PBEsol predicts that LaHgHfSb$_3$ (P2$_1$/m) has a bulk modulus B$_0$ of 65 GPa.